First-principles data

crystal; symmetry; functional; resistivity ρ at 300 K [μΩ cm]
Zr2Zn2Sn; Cmmm; DFT-PBEsol; 40.0